{"formula": "reaction Ti(CH3)2Cp2* + H* → Ti(CH3)Cp2* + CH4* on Si/Ti-terminated C54-TiSi2(131) (axes a < b < c)", "xc": "harmonic transition-state theory on r2SCAN+rVV10//rev-vdW-DF2", "remark": "the same calculation in rev-vdW-DF2 missed its lab check on barriers; only an estimate, as no saddle converged", "log10 of the forward rate constant in s⁻¹ at 200 °C, per site at unit coverages": 5.4, "log10 of the forward rate constant in s⁻¹ at 300 °C, per site at unit coverages": 7.0, "log10 of the forward rate constant in s⁻¹ at 400 °C, per site at unit coverages": 8.2}
{"formula": "reaction HMe-amd* → Me-amd* + H* on Al/Cu-terminated θ-CuAl2(101)", "case": "HMe-amd: N,N'-dimethylacetamidine, Me-amd: N,N'-dimethylacetamidinate", "xc": "harmonic transition-state theory on rev-vdW-DF2", "remark": "this method missed its lab check on barriers", "log10 k_f(200 °C) in s⁻¹": 6.3, "log10 k_f(300 °C) in s⁻¹": 7.3, "log10 k_f(400 °C) in s⁻¹": 8.0, "log₁₀(k_−1/s⁻¹), reverse step, per site with θ = 1 for each reacting adsorbate, T = 300 °C": 3.1, "common logarithm of the reaction probability per molecule striking the surface from the gas at 300 °C": 0.0}
{"formula": "acac release from surface-bound AlH₂(acac) on Al-terminated NiAl(100), with both fragments remaining adsorbed", "case": "acac: acetylacetonate", "xc": "harmonic transition-state theory on RPBE//rev-vdW-DF2", "remark": "a bond is so stretched that an adsorbate may be little more than its pieces", "log10 k_f(200 °C) in s⁻¹": 5.7, "log10 k_f(300 °C) in s⁻¹": 7.1, "log10 k_f(400 °C) in s⁻¹": 8.1}
{"formula": "the reaction CH3CH2I* → CH3CHI* + H* on Mo(110) precovered with 5.3 I per nm²", "case": "1.12 nm² cell", "xc": "harmonic transition-state theory on optB88-vdW//rev-vdW-DF2", "remark": "the same calculation in rev-vdW-DF2 missed its lab check on clean surfaces' barriers; the barrier may be too high, as the path starts above the reactants' lowest state; the layer rearranges into a higher form than its reference, and a lower one may exist", "log10 k_f(200 °C) in s⁻¹": 0.1, "log10 k_f(300 °C) in s⁻¹": 2.2, "log10 k_f(400 °C) in s⁻¹": 3.7, "log10 γ (reaction probability per gas-phase collision with the surface, no blocking by the layer, 300 °C)": -7.8}
{"formula": "CH₃N(CH₃)CH₂C(CH₃)O* → CH₃N(CH₃)CHC(CH₃)O* + H* on Al/Cu-terminated η2-CuAl(001) (axes b < c < a)", "xc": "harmonic transition-state theory on rev-vdW-DF2", "remark": "this method missed its lab check on barriers; a much lower path may exist", "log10 k_f(200 °C) in s⁻¹": 2.2, "log10 k_f(300 °C) in s⁻¹": 4.4, "log10 k_f(400 °C) in s⁻¹": 5.9, "log₁₀(k_−1/s⁻¹), reverse step, per site with θ = 1 for each reacting adsorbate, T = 300 °C": 4.5, "common logarithm of the reaction probability per molecule striking the surface from the gas at 300 °C": 0.0}
{"formula": "dissociation of adsorbed N₂H₄ into adsorbed NH₂NH and H on CH₂CHCH₂-precovered Ru(0001) (2.9 CH₂CHCH₂ per nm²)", "case": "1.02 nm² cell", "xc": "harmonic transition-state theory on rev-vdW-DF2", "remark": "this method missed its lab check on clean surfaces' barriers", "log10 k_f(200 °C) in s⁻¹": 7.7, "log10 k_f(300 °C) in s⁻¹": 8.7, "log10 k_f(400 °C) in s⁻¹": 9.4, "log₁₀(k_−1/s⁻¹), reverse step, per site with θ = 1 for each reacting adsorbate, T = 300 °C": 0.5}
{"formula": "reaction ZrHF₃(a) + H(a) → ZrF₃(a) + H₂(a) on Al-terminated (110) D0₂₃-ZrAl₃", "xc": "harmonic transition-state theory on optB88-vdW//rev-vdW-DF2", "remark": "the same calculation in rev-vdW-DF2 missed its lab check on barriers; the saddle is mainly another motion than the bond's breaking", "log10 of the forward rate constant in s⁻¹ at 200 °C, per site at unit coverages": -0.3, "log10 of the forward rate constant in s⁻¹ at 300 °C, per site at unit coverages": 2.4, "log10 of the forward rate constant in s⁻¹ at 400 °C, per site at unit coverages": 4.3, "log₁₀(k_−1/s⁻¹), reverse step, per site with θ = 1 for each reacting adsorbate, T = 300 °C": 7.6}
{"formula": "transfer of one hydrogen atom from HCOOH* to the surface, leaving HCOO*, on Rh(111) initially covered with 1.9 EtCp groups/nm²", "case": "1.57 nm² cell", "xc": "harmonic transition-state theory on r2SCAN+rVV10//rev-vdW-DF2", "remark": "the same calculation in rev-vdW-DF2 missed its lab check on clean surfaces' barriers; the slab's lower magnetic state isn't used", "log10 k_f(200 °C) in s⁻¹": 13.0, "log10 k_f(300 °C) in s⁻¹": 13.1, "log10 k_f(400 °C) in s⁻¹": 13.1, "log₁₀(k_−1/s⁻¹), reverse step, per site with θ = 1 for each reacting adsorbate, T = 300 °C": 5.2}
{"formula": "splitting of adsorbed CO₂ into adsorbed CO and one oxygen adatom on the silicon-terminated (210) face of HfSi (axis lengths b < c < a)", "xc": "harmonic transition-state theory on RPBE//rev-vdW-DF2", "log10 k_f(200 °C) in s⁻¹": 2.3, "log10 k_f(300 °C) in s⁻¹": 4.3, "log10 k_f(400 °C) in s⁻¹": 5.7, "log₁₀(k_−1/s⁻¹), reverse step, per site with θ = 1 for each reacting adsorbate, T = 300 °C": -3.5, "common logarithm of the reaction probability per molecule striking the surface from the gas at 300 °C": -7.2}
{"formula": "dissociation of adsorbed H₂O into adsorbed OH and H on the O-covered, Si-terminated Mo₃Si(110) surface (17.7 O nm⁻²)", "case": "1.35 nm² cell", "xc": "harmonic transition-state theory on r2SCAN+rVV10//rev-vdW-DF2", "remark": "the same calculation in rev-vdW-DF2 missed its lab check on clean surfaces' barriers; the surface itself rearranges; the layer rearranges into a lower form than its reference; the layer has a lower arrangement that the search missed; the barrier may be far too high, as the path may not begin at the reactant's lowest pose; counts from the reactant's rearranged layer; the top may be too high, as its layer is in a higher form than the reactant's; may include a further rebuilding of the surface; only an estimate, as no saddle converged; may be too fast, as any rise to the separated fragments isn't counted", "log10 k_f(200 °C) in s⁻¹": -16.7, "log10 k_f(300 °C) in s⁻¹": -11.5, "log10 k_f(400 °C) in s⁻¹": -7.9}
{"formula": "the reaction SiH4* → SiH3* + H* on Si-terminated tetragonal MoSi2(112) precovered with 4.8 Cl per nm²", "case": "1.24 nm² cell", "xc": "harmonic transition-state theory on rev-vdW-DF2", "remark": "this method missed its lab check on clean surfaces' barriers; the saddle has no imaginary mode on a rigid slab", "log10 k_f(200 °C) in s⁻¹": 8.9, "log10 k_f(300 °C) in s⁻¹": 9.2, "log10 k_f(400 °C) in s⁻¹": 9.4}
{"formula": "reaction Ru(Me-amd)2(CO)2* → Ru(Me-amd)2(CO)* + CO* on Al-terminated RuAl(100) precovered with 14.9 Al per nm²", "case": "1.61 nm² cell, Me-amd: N,N'-dimethylacetamidinate", "xc": "harmonic transition-state theory on rev-vdW-DF2", "remark": "this method missed its lab check on clean surfaces' barriers; the surface itself rearranges; the saddle has no imaginary mode on a rigid slab; the layer is metastable; an earlier saddle may be higher; may be too fast, as any rise to the separated fragments isn't counted", "log10 k_f(200 °C) in s⁻¹": 3.3, "log10 k_f(300 °C) in s⁻¹": 4.7, "log10 k_f(400 °C) in s⁻¹": 5.8}
{"formula": "step in which adsorbed WO(C₂H₅)F₃ and adsorbed H react to give adsorbed WOF₃ and adsorbed C₂H₆ on W(110)", "xc": "harmonic transition-state theory on RPBE//rev-vdW-DF2", "log10 of the forward rate constant in s⁻¹ at 200 °C, per site at unit coverages": 2.1, "log10 of the forward rate constant in s⁻¹ at 300 °C, per site at unit coverages": 4.1, "log10 of the forward rate constant in s⁻¹ at 400 °C, per site at unit coverages": 5.5, "log₁₀(k_−1/s⁻¹), reverse step, per site with θ = 1 for each reacting adsorbate, T = 300 °C": -4.1}
{"formula": "the reaction CH3CH(CH3)OH* → CH3C(CH3)OH* + H* on Ir(111) precovered with 1.9 (MeCp) per nm²", "case": "1.61 nm² cell", "xc": "harmonic transition-state theory on optB88-vdW//rev-vdW-DF2", "remark": "the same calculation in rev-vdW-DF2 missed its lab check on clean surfaces' barriers; may be too fast, as any rise to the separated fragments isn't counted", "log10 k_f(200 °C) in s⁻¹": 5.6, "log10 k_f(300 °C) in s⁻¹": 6.8, "log10 k_f(400 °C) in s⁻¹": 7.7}
{"formula": "reaction SiH₄* + F* -> SiH₃* + HF* on silicon-terminated NbSi₂(101̄2) precovered with 16.3 F/nm²", "case": "1.53 nm² cell", "xc": "harmonic transition-state theory on RPBE//rev-vdW-DF2", "remark": "the surface itself rearranges; it may split as it lands; the layer rearranges into a higher form than its reference, and a lower one may exist; the layer has a lower arrangement that the search missed; may include a further rebuilding of the surface; only an estimate, as no saddle converged", "log10 of the forward rate constant in s⁻¹ at 200 °C, per site at unit coverages": -15.0, "log10 of the forward rate constant in s⁻¹ at 300 °C, per site at unit coverages": -10.1, "log10 of the forward rate constant in s⁻¹ at 400 °C, per site at unit coverages": -6.7}
{"formula": "Me-amd* + SiCl₂* formation from SiCl₂N(C(CH₃)(NCH₃))(CH₃)* on (110)-oriented, Co/Si-terminated CoSi₂", "case": "Me-amd: N,N'-dimethylacetamidinate", "xc": "harmonic transition-state theory on optB88-vdW//rev-vdW-DF2", "remark": "the same calculation in rev-vdW-DF2 missed its lab check on barriers", "log10 k_f(200 °C) in s⁻¹": 12.0, "log10 k_f(300 °C) in s⁻¹": 12.3, "log10 k_f(400 °C) in s⁻¹": 12.6, "log₁₀(k_−1/s⁻¹), reverse step, per site with θ = 1 for each reacting adsorbate, T = 300 °C": 9.3}